1. silver copper ruthenium fluoride AgCuRuF6 in P4_2nm: r2SCAN electrons per atom (filled shells, F 2p) 5.6, band centre from the valence band top (filled shells, F 2p) -5.80 eV
2. CaLaON in R3m: r2SCAN electrons per atom (filled shells, N 2p) 4.2, band centre from the valence band top (filled shells, N 2p) -0.43 eV
3. cesium potassium bismuth oxide CsKBiO3 in C2/c: r2SCAN electrons per atom (filled shells, Cs 5p) 5.9, band centre from the Fermi level (filled shells, Cs 5p) -9.25 eV, electrons per atom (filled shells, K 3p) 5.9, band centre from the Fermi level (filled shells, K 3p) -13.77 eV, electrons per atom (filled shells, Bi 6s) 1.4, band centre from the Fermi level (filled shells, Bi 6s) -9.62 eV
4. copper indium telluride CuIn2Te4 in C2/m: r2SCAN+rVV10 electrons per atom (filled shells, Cu 3d) 9.7, band centre from the Fermi level (filled shells, Cu 3d) -2.81 eV, electrons per atom (filled shells, In 5s) 1.2, band centre from the Fermi level (filled shells, In 5s) -6.13 eV, electrons per atom (filled shells, In 5p) 1.7, electrons per atom (filled shells, Te 5s) 1.8
5. CsDyS2 in P63/mmc: r2SCAN+rVV10 electrons per atom (filled shells, Cs 5p) 5.9, band centre from the valence band top (filled shells, Cs 5p) -7.93 eV, electrons per atom (filled shells, Dy 5d) 1.8, electrons per atom (filled shells, S 3p) 4.9, band centre from the valence band top (filled shells, S 3p) -1.36 eV
6. C6H4N6 in P21/c: r2SCAN+rVV10 electrons per atom (filled shells, C 2p) 2.8, band centre from the valence band top (filled shells, C 2p) -5.12 eV, electrons per atom (filled shells, H 1s) 0.7, band centre from the valence band top (filled shells, H 1s) -6.01 eV, electrons per atom (filled shells, N 2p) 2.9, band centre from the valence band top (filled shells, N 2p) -5.68 eV
7. Ba4SrIr intermetallic in C2/m: r2SCAN electrons per atom (filled shells, Ba 5p) 6.0, band centre from the Fermi level (filled shells, Ba 5p) -14.33 eV, electrons per atom (filled shells, Ir 5d) 8.7, band centre from the Fermi level (filled shells, Ir 5d) -2.06 eV
8. scandium chromium carbide Sc2CrC3 in Pbam: r2SCAN electrons per atom (filled shells, Sc 3d) 1.8, band centre from the Fermi level (filled shells, Sc 3d) -3.08 eV, electrons per atom (filled shells, Cr 3d) 5.0, band centre from the Fermi level (filled shells, Cr 3d) -2.77 eV, electrons per atom (filled shells, C 2p) 3.3, band centre from the Fermi level (filled shells, C 2p) -4.03 eV
9. YbSiO2(OH)2 in P21/c: r2SCAN+rVV10 electrons per atom (filled shells, Si 3p) 0.7, band centre from the valence band top (filled shells, Si 3p) -8.74 eV, electrons per atom (filled shells, O 2p) 4.4, band centre from the valence band top (filled shells, O 2p) -7.45 eV
10. Sr4SbNTe in Cmcm: r2SCAN+rVV10 electrons per atom (filled shells, Te 5s) 1.8, band centre from the valence band top (filled shells, Te 5s) -11.42 eV, electrons per atom (filled shells, Te 5p) 5.3, band centre from the valence band top (filled shells, Te 5p) -3.13 eV
11. BaMgAg2In intermetallic in I-4m2: r2SCAN electrons per atom (filled shells, In 5p) 2.9, band centre from the Fermi level (filled shells, In 5p) -2.16 eV
12. rubidium manganese iron chloride Rb2MnFeCl6 in Immm: r2SCAN+U+rVV10 electrons per atom (filled shells, Cl 3p) 5.7, band centre from the valence band top (filled shells, Cl 3p) -2.47 eV
13. cesium silver tin chloride CsAgSnCl6 in P312: r2SCAN+rVV10 electrons per atom (filled shells, Cs 5p) 6.0, band centre from the valence band top (filled shells, Cs 5p) -7.10 eV, electrons per atom (filled shells, Ag 4d) 9.9, band centre from the valence band top (filled shells, Ag 4d) -1.41 eV, electrons per atom (filled shells, Sn 5s) 1.1, band centre from the valence band top (filled shells, Sn 5s) -8.83 eV
14. BaPd2InSn in P4/nmm: r2SCAN electrons per atom (filled shells, Ba 5p) 6.0, band centre from the Fermi level (filled shells, Ba 5p) -13.54 eV, electrons per atom (filled shells, Pd 4d) 9.4, band centre from the Fermi level (filled shells, Pd 4d) -2.96 eV, electrons per atom (filled shells, In 5s) 1.4, band centre from the Fermi level (filled shells, In 5s) -5.51 eV
15. La6Ag2CN in P2_1/c: r2SCAN electrons per atom (filled shells, C 2p) 3.1, band centre from the Fermi level (filled shells, C 2p) -1.50 eV, electrons per atom (filled shells, N 2p) 4.0, band centre from the Fermi level (filled shells, N 2p) -2.83 eV
16. ScHfCo2 intermetallic in P4/mmm: r2SCAN electrons per atom (filled shells, Sc 3d) 2.0, band centre from the Fermi level (filled shells, Sc 3d) -2.00 eV, electrons per atom (filled shells, Hf 5d) 3.2, band centre from the Fermi level (filled shells, Hf 5d) -2.35 eV, electrons per atom (filled shells, Co 3d) 7.8, band centre from the Fermi level (filled shells, Co 3d) -2.04 eV
17. strontium palladium platinum phosphide Sr4Pd5PtP6 in Immm: r2SCAN electrons per atom (filled shells, Pd 4d) 9.3, band centre from the Fermi level (filled shells, Pd 4d) -3.30 eV, electrons per atom (filled shells, Pt 5d) 9.0, band centre from the Fermi level (filled shells, Pt 5d) -3.50 eV, electrons per atom (filled shells, P 3p) 3.9, band centre from the Fermi level (filled shells, P 3p) -3.83 eV
18. C4H13NO6P2Zn in P-1: r2SCAN+rVV10 electrons per atom (filled shells, C 2p) 3.2, band centre from the valence band top (filled shells, C 2p) -3.80 eV, electrons per atom (filled shells, P 3p) 1.3, band centre from the valence band top (filled shells, P 3p) -5.01 eV, electrons per atom (filled shells, O 2p) 5.1, band centre from the valence band top (filled shells, O 2p) -2.74 eV
19. YPt4Zn2Al intermetallic in R-3m: r2SCAN electrons per atom (filled shells, Y 4d) 2.1, band centre from the Fermi level (filled shells, Y 4d) -2.77 eV, electrons per atom (filled shells, Pt 5d) 9.2, band centre from the Fermi level (filled shells, Pt 5d) -3.46 eV, electrons per atom (filled shells, Zn 3d) 10, band centre from the Fermi level (filled shells, Zn 3d) -7.32 eV
20. Zr5Sn3Ge in P63/mcm: r2SCAN electrons per atom (filled shells, Ge 4s) 1.3, band centre from the Fermi level (filled shells, Ge 4s) -9.02 eV, electrons per atom (filled shells, Ge 4p) 2.9, band centre from the Fermi level (filled shells, Ge 4p) -3.02 eV
21. lanthanum rhodium tin germanide LaRh2SnGe in P4/nmm: r2SCAN electrons per atom (filled shells, Sn 5s) 1.3, band centre from the Fermi level (filled shells, Sn 5s) -7.93 eV, electrons per atom (filled shells, Sn 5p) 2.6, band centre from the Fermi level (filled shells, Sn 5p) -3.37 eV, electrons per atom (filled shells, Ge 4s) 1.4, band centre from the Fermi level (filled shells, Ge 4s) -9.27 eV
22. Y4NiPt3 intermetallic in Pm: r2SCAN electrons per atom (filled shells, Y 4d) 2.0, band centre from the Fermi level (filled shells, Y 4d) -2.53 eV, electrons per atom (filled shells, Ni 3d) 8.9, band centre from the Fermi level (filled shells, Ni 3d) -1.47 eV, electrons per atom (filled shells, Pt 5d) 9.0, band centre from the Fermi level (filled shells, Pt 5d) -3.55 eV
23. Zn3GaAl12 intermetallic in P4/mmm: r2SCAN electrons per atom (filled shells, Zn 3d) 9.9, band centre from the Fermi level (filled shells, Zn 3d) -7.95 eV, electrons per atom (filled shells, Ga 4s) 1.1, band centre from the Fermi level (filled shells, Ga 4s) -5.87 eV, electrons per atom (filled shells, Ga 4p) 2.2, band centre from the Fermi level (filled shells, Ga 4p) -4.39 eV
24. hafnium palladium phosphide Hf2Pd8P in Immm: r2SCAN electrons per atom (filled shells, Hf 5d) 2.7, band centre from the Fermi level (filled shells, Hf 5d) -3.28 eV, electrons per atom (filled shells, Pd 4d) 9.2, band centre from the Fermi level (filled shells, Pd 4d) -3.52 eV, electrons per atom (filled shells, P 3p) 3.5, band centre from the Fermi level (filled shells, P 3p) -5.26 eV
25. Nb4GeC3 in P63/mmc: r2SCAN electrons per atom (filled shells, Nb 4d) 4.0, electrons per atom (filled shells, Ge 4s) 1.4, band centre from the Fermi level (filled shells, Ge 4s) -9.11 eV, electrons per atom (filled shells, Ge 4p) 2.7, band centre from the Fermi level (filled shells, Ge 4p) -3.59 eV, electrons per atom (filled shells, C 2p) 3.2
26. La2MgCu4Al3 in P-4m2: r2SCAN electrons per atom (filled shells, La 5d) 2.4, band centre from the Fermi level (filled shells, La 5d) -2.01 eV, electrons per atom (filled shells, La 4f) 0.1, band centre from the Fermi level (filled shells, La 4f) -1.68 eV, electrons per atom (filled shells, Cu 3d) 9.7, band centre from the Fermi level (filled shells, Cu 3d) -3.26 eV
27. Hf2Ni3Zn intermetallic in P4mm: r2SCAN electrons per atom (filled shells, Hf 5d) 3.3, band centre from the Fermi level (filled shells, Hf 5d) -2.69 eV, electrons per atom (filled shells, Ni 3d) 8.9, band centre from the Fermi level (filled shells, Ni 3d) -2.01 eV, electrons per atom (filled shells, Zn 3d) 9.9, band centre from the Fermi level (filled shells, Zn 3d) -7.66 eV
28. potassium manganese aluminum oxide KMnAlO4 in P2/m: r2SCAN+U electrons per atom (filled shells, K 3p) 5.9, band centre from the valence band top (filled shells, K 3p) -11.66 eV, electrons per atom (filled shells, Mn 3d) 4.8, band centre from the valence band top (filled shells, Mn 3d) -3.32 eV, electrons per atom (filled shells, Al 3p) 0.6, band centre from the valence band top (filled shells, Al 3p) -3.36 eV
29. HfZrTiNi2Pd2As4 in Pm: r2SCAN electrons per atom (filled shells, Ni 3d) 8.9, band centre from the Fermi level (filled shells, Ni 3d) -2.16 eV, electrons per atom (filled shells, Pd 4d) 9.2, band centre from the Fermi level (filled shells, Pd 4d) -3.81 eV, electrons per atom (filled shells, As 4s) 1.5, band centre from the Fermi level (filled shells, As 4s) -12.26 eV
30. Ba3Sn2Bi3 intermetallic in C2/m: r2SCAN+rVV10 electrons per atom (filled shells, Ba 5p) 6.0, band centre from the Fermi level (filled shells, Ba 5p) -14.02 eV, electrons per atom (filled shells, Sn 5s) 1.6, band centre from the Fermi level (filled shells, Sn 5s) -7.19 eV, electrons per atom (filled shells, Sn 5p) 3.0, band centre from the Fermi level (filled shells, Sn 5p) -2.41 eV
31. potassium manganese indium chloride KMnInCl4 in P2_1/m: r2SCAN+U+rVV10 electrons per atom (filled shells, In 5p) 0.7, electrons per atom (filled shells, Cl 3p) 5.6, band centre from the valence band top (filled shells, Cl 3p) -2.45 eV
32. Ag2Mn2GeS6 in C2/m: r2SCAN electrons per atom (filled shells, Ge 4p) 2.2, electrons per atom (filled shells, S 3p) 4.7, band centre from the valence band top (filled shells, S 3p) -3.32 eV